DFT results

[rev-vdW-DF2//r²SCAN+rVV10] methylated a-SiO₂ (SiOCH model) with 2.8 Si-CH₃ and 1.4 OH per nm², reaction O-[C4H12NSi]* + MoCl5 → O-MoCl4* + [C4H12NSi]Cl at a full inhibitor layer of bis(dimethylamino)dimethylsilane (bound by SiMe2(NMe2)2 + H* → SiC4H12N* + C2H7N; 0.7 per nm²), A = 1.45 nm² per cell (remark: not checked against measurements; one patch of a glass that a learned potential made; the slab may have a lower form): apparent barrier (transition state vs. separated reactants) = 2.01 eV, reaction energy from the separated reactants to the adsorbed products = -0.50 eV, net reaction energy with reactants and products at infinite separation = 0.08 eV
[HSE06 on r²SCAN geometries] glassy InGaZnO₄, O atom (bonded to 1 In, 1 Ga and 3 Zn; 2.61 Å from the defect) at an O vacancy holding two H (charge 0; as two H on metals; the missing O was bonded to 1 Ga and 3 Zn; nearest metals Zn at 1.7 Å, Zn at 1.9 Å, Zn at 2.5 Å, Ga at 3.1 Å and In at 3.4 Å) (remark: such values missed their lab check; a learned potential made the glass; the sign means little, as η is near 1): ¹⁷O quadrupole coupling C_Q (eQV_zz/h) = -2.32 MHz
[HSE06 on r²SCAN+rVV10 geometries] free-standing (100) slab of antipolar orthorhombic (Pbca) HfO₂ with 6 cation layers, 2 adsorbed H₂O per face per 26 Å² surface unit cell, indices based on a 10.0 × 5.2 × 5.0 Å unit cell (remark: the same calculation in r2SCAN+rVV10 missed its lab check): γ_surf (mean of both faces, relative to the crystal and free H2O at 0 K) = -0.04 J m⁻², energy of adsorption on the initially bare film, per H₂O (negative when energetically favoured) = -1.631 eV
[transition-state theory on optB88-vdW//r²SCAN+rVV10] bare Ru(0001), reaction [C2H5S]* + Ru(EtCp)2 → EtCp* + [C2H5S]Ru(EtCp) (Ru(EtCp)2 = bis(ethylcyclopentadienyl)ruthenium) at a full inhibitor layer of diethyl sulfide (bound by Et2S → C2H5S* + C2H5*; 2.5 per nm²), 1.57 nm² cell, gas at 10 Pa (remark: not checked against measurements; from a constrained structure, not a true saddle; with estimated vibrations): log10 of the first-order rate constant for reaction of the adsorbed species, in s⁻¹, at 250 °C = -7.4
[rev-vdW-DF2] Mo(CO) adsorbed on Mo(110) already carrying 8.0 O adatoms per square nanometre, in-plane cell area 1.12 nm² (remark: this method missed its lab check on clean surfaces; the layer rearranges into a higher form than its reference, and a lower one may exist): formation energy referenced to solid Mo and gas-phase CH₄, H₂O and H₂ = 2.46 eV, coverage-induced change in adsorption energy from the clean surface (positive if weaker) = 0.77 eV
[hybrid DFT (HSE06)] silicon-I, F interstitial defect paired with a F interstitial defect, most stable configuration of each charge state (remark: the pair may not be bound): lowest of the three principal elastic dipole components, charge +2, Fermi level pinned to the VBM (positive = lattice dilation) = 8.8 eV, intermediate principal component of the defect elastic dipole in charge state +2, Fermi energy at the valence-band maximum, positive for a defect that expands the host = 16.1 eV, largest principal value of the elastic dipole tensor in charge state +2 with the Fermi level at the VBM (positive for lattice expansion) = 23.0 eV
[PBEsol (partly with r²SCAN force constants) + T-matrix and Boltzmann transport] rutile germanium oxide (P4₂/mnm), In dopant on a Ge site, -1 charge state, 1 × 10²⁰ defects per cm³, excluding scattering by free carriers, isotropic average (remark: the same calculation in r2SCAN missed its lab check on dopants that give free carriers; the defect's scattering is probably a little low): lattice thermal conductivity κ_L at 200 K = 55.0 W/m-K, lattice thermal conductivity κ_L at 400 K = 26.2 W/m-K, lattice thermal conductivity κ_L at 600 K = 17.4 W/m-K
[hybrid DFT (HSE06)] through-layer Se divacancy on neighbouring sites of the two faces of free-standing single-layer 1T-ZrSe₂ (remark: a shallow level, mostly set by the cell's size; depends on the cell's size; an unsure charge correction; such values missed their lab check): trap level E_t − E_v (+1/+2) = 0.76 eV, trap depth E_c − E_t (+1/+2) = 0.44 eV, charge-state transition energy E(+2/+1) on the absolute vacuum scale = -5.42 eV
[ωB97M-V/SMD//B3LYP-D4] third intermediate in the aqueous cleavage of the Si-O bond of Si(OH)2F-OSi(OH)3 (a cluster model of SiO2) by water, 3 further explicit waters, in pure water, associative path; at this point: adduct: Wiberg bond index (WBI) for the Si-O bond to the departing group = 0.37, IAO atomic charge at the Si centre = 1.93 e, IAO charge q(O) of the leaving atom = -0.86 e
[harmonic transition-state theory on RPBE//rev-vdW-DF2] H abstraction from H₂O* by Me-amd* yielding OH* and HMe-amd* on the (111) surface of copper, HMe-amd: N,N'-dimethylacetamidine, Me-amd: N,N'-dimethylacetamidinate: common logarithm of the rate constant of the forward reaction in s⁻¹ per site, at 200 °C and unit coverages = 7.0, common logarithm of the rate constant of the forward reaction in s⁻¹ per site, at 300 °C and unit coverages = 7.6, common logarithm of the rate constant of the forward reaction in s⁻¹ per site, at 400 °C and unit coverages = 8.0, log10(k_rev/s⁻¹) at 300 °C, per site at unit coverages = 9.6